Computed values

AlInN₃Y (No. 4), Al_Y×, simulation box of 36 atoms / GW (G₀W₀@HSE06) / computed widest gap near the Fermi level: 3.140 eV / computed gap between filled and empty levels: 3.140 eV
2H-CuAlO2 (P63/mmc), Pb substituting for Cu, 1 in 8 / r2SCAN+rVV10 / substitution energy: 1.5 eV
Hf2SnSe6 (P-31m), sheet, 2 layers / HSE12 / computed smallest direct gap: 1.609 eV
Cl₂Se₂Th (No. 12), freestanding sheet, 2 ML / r2SCAN+D3(BJ) / ionization energy: 6.1 eV
Ti3IrPdIn3 (P-6), Mo substituting for Ti, 1 in 9 / HSE12 / density of states within about 0.4 eV of the Fermi level: 0.398 states/eV per atom
Al₃As₂Ga₃NP₃ (No. 6) / PBE0 / computed band gap: 1.4 eV
Au₂CuSn₃ (No. 63) / GGA-PBEsol / energy of formation: -0.1 eV/atom
AuO₂Y (No. 166) / MACE-MPA-0 (machine-learned potential) (remark: without LO-TO splitting) / top optical phonon: 620 cm-1